Computed values

optB88-vdW//r2SCAN+rVV10 predicts that MoCl5 adsorbed on a full inhibitor layer of tris(dimethylamino)(methyl)silane (bound by SiMe(NMe2)3 → SiC5H15N2* + C2H6N*; 1.3 per nm²) on clean (110) surface of molybdenum (1.54 nm² cell) (remark: not checked against measurements; the adsorbed precursor is ionized, so this holds only at about one per cell) has an adsorption energy of the intact molecule, negative when bound of -2.11 eV.
PBEsol predicts that the band of the antisymmetric Ga-N stretch of NH bonded to three Ga (mixed with the skeletal bend at NH bonded to three Ga; one mode per cell) at the reacting site before the step H* + H* → H2(g) (at two bonded surface atoms (Ga-H and N-H)) on otherwise clean GaN(10-10) (1.3 nm² cell) has a mean bond distance of the stretching bonds of 1.971 Å.
LC-ωPBE-D3(BJ)/SMD//B3LYP-D4 gives the aqueous cleavage of the Ge-O bond of Ge(OH)3-OSi(OH)3 (a cluster model of SiGe's oxide) by H2O2 (keeping its O-O bond) (3 further explicit waters, etchant at 1 mol/L, associative path) (remark: this method missed its lab check) an activation free energy at 25 °C (largest rise from the reactants or any earlier minimum) of 59.4 kJ mol⁻¹ and a per-bond log10 TST rate (rate in s⁻¹) for 1 M etchant at T = 25 °C of 2.4.
PBEsol on r2SCAN geometries gives the recoil ejection of O from the surface of bare α-quartz SiO2(0001), closed by siloxane bridges (kick along the outward normal to the O atom, which has 2 O-Si bonds to the surface and is outermost, 1.44 nm² cell at 0 K) (remark: not checked against measurements) an unrelaxed binding energy of O (cost of removal as a neutral atom, all atoms fixed) of 9.23 eV.
PBEsol predicts that migration of the tin interstitial in 3C-SiC (path: the lowest for long-range travel, charge +4) (remark: a rival form or path lies close; not checked against measurements) has a lowest principal value of the elastic dipole difference, saddle point minus orientation-averaged ground state (positive = expansive) of -8.2 eV, an intermediate principal component of the activation elastic dipole, saddle point minus orientation-averaged ground state (positive if it expands the crystal) of -3.7 eV and a maximum eigenvalue of the elastic dipole difference P_saddle − ⟨Pgs⟩, with ⟨ ⟩ the average over orientations (positive = expansive) of 19.6 eV.
RPBE//rev-vdW-DF2 gives the reaction AlH(CH3)2Cl* + TaCl4* → Ta(CH3)Cl4* + AlH(CH3)Cl* on Al-terminated Al3Ta(110) (remark: the program warned about an electronic state; the saddle is only one stage's, and another may be higher; the barrier may be too low, as DFT didn't follow the whole path; DFT didn't follow the whole path) an activation energy Ea (reference: reactants adsorbed separately) of 2.51 eV.
rev-vdW-DF2 gives solid In(C10H18NO2)2Cl (C10H18NO2 has SMILES CCOCCCN=C(C)C=C(C)[O-]) (molecular crystal, space group P21/c, 4 formula units per primitive cell, hypothetical packing copied from the Ga analogue) a ρ of 1.470 g cm⁻³ and a unique-axis lattice constant of 14.159 Å.
transition-state theory on optB88-vdW//r2SCAN+rVV10 (no better than guessing on published processes) gives the initial uptake of tricarbonyl(trimethylenemethane)ruthenium after the inhibitor butylamine (100 Pa; a layer with a one-molecule gap in each cell wherever it stays) on bare (100) face of TiN vs. amorphous SiO2 with 4.1 OH per nm² (precursor at 10 Pa) (remark: r2SCAN+rVV10 missed its lab check on sticking probabilities; first steps on ideal surfaces, not a film's selectivity; one patch of a glass that a learned potential made; the limits are for a further step that takes 1 s or no time; the reference surface relaxed to a lower form; the slab has a lower form; this approach missed its lab check on selectivity; uptake on TiN(100) is rough) a lower bound on log₁₀(r_TiN(100)/r_SiO2) at 250 °C of -17.1, a lower bound on log₁₀(r_TiN(100)/r_SiO2) at 350 °C of -14.5, a log10(r_TiN(100)/r_SiO2) upper bound (250 °C) of -14.9 and a log10(r_TiN(100)/r_SiO2) upper bound (350 °C) of -10.6.
r2SCAN molecular dynamics gives one impact of a neutral 25 eV Ar atom on rearranged form of amorphous Si3N4 with NH2 and NH (incident along the normal, aimed at a point 0.1 Å from the middle of the widest gap between the top atoms, on a line that passes 1.87 Å from H 2.1 Å below the top and 0.54 Å from N 3.1 Å below the top, slab at 0 K) (remark: not checked against measurements; a longer run might end differently; one trajectory, not a mean; a learned potential made the glass) a final count N_broken of broken slab bonds of 0.00.
LAK gives CrB-type VB (remark: not checked against measurements) a Fermi surface area (both spin channels included) of 22.4 Å⁻², an average carrier speed at the Fermi level of 4.73 ×10⁵ m/s and a density of states at the Fermi level of 0.278 states/(eV atom).
PBEsol predicts that fluorine replacing nitrogen in wurtzite InN [#186] (charge +2) (remark: the host's gap nearly or wholly closes in this functional) has an on-site force constant of F along the softest direction of 2.3 eV/Å², an on-site IFC of F (intermediate axis) of 2.5 eV/Å² and an on-site spring constant k_max of fluorine in the direction of greatest stiffness of 2.5 eV/Å².
LAK ΔSCF on r2SCAN geometries predicts that an O atom (neighbours Ga at 1.83 Å (which has 4 O), In at 2.14 Å (4 O), In at 2.17 Å (6 O); 2.18 Å from the defect) at an O vacancy (charge +2; the missing O was bonded to 1 In and 2 Ga; nearest metals Ga at 2.3 Å, Ga at 2.3 Å, Ga at 2.6 Å, Ga at 2.8 Å and In at 3.1 Å) in a-In-Ga-O (cation ratio In:Ga = 1:1) (remark: not checked against measurements; a learned potential made the glass; without the cell's charged background, about 0.2 eV higher per unit of positive charge) has a ΔEB(O 1s) with respect to the pristine-film O average of 0.49 eV.
HSE06 at r2SCAN's lattice predicts that a complex of a substitutional sulfur dopant and a substitutional carbon dopant in diamond cubic Si [#227] (charge +1, C3v symmetry, local vibrational mode: the only one, 2-fold degenerate) has a harmonic frequency calculated in the 64-atom host supercell with one k-point of 736 1/cm.
CCSD(T)//ωB97X-D3(BJ) gives the gas-phase dissociative electron attachment e⁻ + AlMe(tBu) → AlMe + tBu⁻ (remark: not checked against measurements) a 0 K thermochemical limit for the reaction of 1.34 eV.
r2SCAN predicts that polar orthorhombic (Pca21) ZrO2 with Si on 6.25% of the cation sites ((111) film at -1% biaxial strain, one quasi-random Zr30Si2O64 cell, single domain, axis 1 the long one and 3 along the polarization as counted from fluorite) (remark: not checked against measurements; the polar phase is strongly distorted) has an elastic stiffness coefficient c44 (Voigt notation) of 75 GPa, an elastic stiffness coefficient c55 (Voigt notation) of 30 GPa and an elastic stiffness coefficient c66 (Voigt notation) of 85 GPa.
DD-r2SCAN predicts that Li on In's site in zinc-blende InP [F-43m] (net spin 1 μB at charge -1 and 0 μB at charge -2) (remark: such values missed their lab check) has an Eem for electron capture at q = -1 (vertical, if radiative) of 0.91 eV and an E_opt (vertical), hole photoionization to the valence band from charge -1 of 0.57 eV.
DD-PBE0 on HSE06 geometries gives interstitial lithium in monoclinic HfO2 [#14] (charge 0, spin 1/2, about C1 symmetry, nucleus: Hf with 7 O at 2.05 to 2.26 Å and 1 Li at 2.43 Å, with the most spin) (remark: hardly checked against measurements for such a metal; this charge is never the stable one; the orbital term is left out, and may be large; the isotropic part lacks core polarization) an isotropic hyperfine coupling constant of ¹⁷⁷Hf of -9.88 MHz and an axial part (A∥ − A_iso)/2 of the ¹⁷⁷Hf hyperfine tensor of 8.09 MHz.
r2SCAN gives magnesium replacing barium in tetragonal BaTiO3 [#99] (remark: the perfect host is probably unstable at 0 K) a Mg–O nearest-neighbour bond length for charge +2 of 2.06 Å and a Mg off-site displacement, q = +2 of 0.88 Å.
PBEsol gives polar orthorhombic (Pca21) Hf0.5Zr0.5O2 with Ga on 12.5% of the cation sites and compensating vacancies on 3.12% of the O sites (stress-free, one quasi-random Hf14Zr14Ga4O62 cell, single domain, axis 1 the long one and 3 along the polarization as counted from fluorite) (remark: not checked against measurements) a d33 of -2.1 pm/V, a d31 of -2.6 pm/V, a d32 of -3.0 pm/V, a d15 of -2.0 pm/V, a d24 of 9.5 pm/V and an effective d33,f of a film clamped by its substrate, along c of -3.86 pm/V.
a collision-limit estimate on r2SCAN-D4//PBE0-D3(BJ) gives the gas-phase reaction AuCl(PMe3) → AuCl + PMe3 (remark: not checked against measurements) a log10 of an upper bound on the high-pressure rate constant in s⁻¹ at 200 °C of -16.8, a log10 of an upper bound on the high-pressure rate constant in s⁻¹ at 300 °C of -10.7 and a log10 of an upper bound on the high-pressure rate constant in s⁻¹ at 400 °C of -6.4.
ωB97X-D3(BJ) predicts that gaseous WI⁻ (quintet, anion of: tungsten monoiodide) (remark: a ground state's spin is unsure) has a W Hirshfeld charge of -0.58 e, an I Hirshfeld charge of -0.42 e, a net Hirshfeld spin population at the W site of 3.89 and a net Hirshfeld spin population at the I site of 0.11.
rev-vdW-DF2//r2SCAN+rVV10 predicts that the reaction Hf* + F* + C2H6(g) → Hf(C2H5)* + HF(g) at a top Hf atom (originally bonded to 6 F) on amorphous HfF4 (1.39 nm² cell) (remark: not checked against measurements; one site of one small amorphous model) has a ΔE_uptake of the ligand of 2.25 eV.
LAK on r2SCAN geometries gives an O atom (bonded to 2 In and 2 Zn; 3.17 Å from the defect) at an O vacancy (charge +2; the missing O was bonded to 1 In, 1 Ga and 2 Zn; nearest metals Zn at 2.3 Å, Zn at 2.3 Å, Ga at 2.9 Å, Ga at 3.2 Å and In at 3.7 Å) in amorphous phase of In-Ga-Zn-O with 4:2:3 cation stoichiometry (remark: such values missed their lab check; a learned potential made the glass; includes a lasting rearrangement of the glass) a ¹⁷O quadrupole coupling constant (C_Q) of 2.62 MHz.
optB88-vdW//r2SCAN+rVV10 gives the reaction [C5H7O2]* + Hf(NMe2)4 → NMe2* + [C5H7O2]Hf(NMe2)3* (Hf(NMe2)4 = tetrakis(dimethylamido)hafnium) at a full inhibitor layer of acetylacetone (enol) (bound by Hacac + OH* → C5H7O2* + H2O; 2.8 per nm²) on Cu2O(100) with a bridging OH density of 5.6 nm⁻², as a model of the native oxide on Cu (1.43 nm² cell) (remark: not checked against measurements; from a constrained structure, not a true saddle) an apparent activation energy relative to the separated reactants of 1.00 eV and an activation energy from the adsorbed state of 1.79 eV.
r2SCAN-D4//ωB97X-D3(BJ) predicts that the gas-phase dissociative electron attachment e⁻ + ZrCl3(NHMe) → ZrCl3 + NHMe⁻ (remark: not checked against measurements) has a 0 K thermochemical limit for the reaction of 3.63 eV.
RPBE on rescaled rev-vdW-DF2 geometries predicts that Cu_Pd in the outermost atomic layer of Pd(111) (remark: the same calculation in rev-vdW-DF2 missed its lab check on pure metals) has a substitution energy of Cu for Pd relative to bulk Cu and bulk Pd of -0.17 eV and an energy of the impurity at this site relative to the same kind of site 4.5 Å deep (negative means more stable here) of 0.11 eV.
PBEsol on r2SCAN geometries gives gold replacing tantalum in TaC [#225] (rich limits set by the pure elements or spontaneous vacancies, ignoring other compounds) (remark: not checked against measurements) a dissolution energy of Au from bulk Au (Ta-rich) of 5.98 eV and a dissolution energy of Au from bulk Au (C-rich) of 5.55 eV.
LAK on r2SCAN geometries predicts that an O atom (bonded to 1 In and 3 Zn at 1.87 to 2.17 Å) in amorphous phase of In-Ga-Zn-O with 2:1:2 cation stoichiometry (defect-free, quenched sample 2) (remark: such values missed their lab check; a learned potential made the glass) has a ¹⁷O quadrupole coupling constant (C_Q) of 1.70 MHz.
r2SCAN gives migration of the oxygen interstitial in TiSi2 [#63] (at the highest saddle for diffusion in three dimensions, O next to 2 Si and 2 Ti) (remark: rough, from a coarse k-mesh) a trace of the relaxation volume tensor of 12.9 Å³.
harmonic transition-state theory on RPBE//rev-vdW-DF2 predicts that the H-elimination step cyclo[CH2CH2CH2CH2CH]* → cyclo[CH2CH2CH2CHCH]* + H* on an Ir(111) slab has a log10 kf(200 °C) in s⁻¹ of 9.6, a log10 kf(300 °C) in s⁻¹ of 10.2, a log10 kf(400 °C) in s⁻¹ of 10.7 and a common logarithm of the rate constant of the back reaction in s⁻¹ per site, at 300 °C and unit coverages of 7.0.
RPBE//r2SCAN+rVV10 predicts that the reaction O-H* + HfCl4 → O-HfCl3* + HCl (first ligand exchange) on TiN(111), with a full layer of O in the places of the next N, and H on one O in three (0.93 nm² cell) (remark: r2SCAN+rVV10 missed its lab check on barriers; a higher saddle may lie on the way) has an activation barrier relative to the adsorbed state of 0.89 eV, a TS energy vs. separated reactants of 1.09 eV, a reverse reaction barrier relative to the adsorbed product state of 1.11 eV and a ΔE‡_overall, largest rise from any state to a subsequent one, desorption step included of 1.09 eV.
r2SCAN+rVV10 predicts that a 2-atom In cluster on bare AlN(10-10) (lowest form found, unreacted with the surface) (remark: this method missed its lab check) has a binding energy per atom relative to isolated adatoms (positive = bound) of 0.09 eV, a detachment energy of one atom to an isolated adatom of 0.17 eV and a cohesive energy per atom of the adsorbed cluster, including its bonding to the surface, vs. free atoms (positive = bound) of 2.28 eV.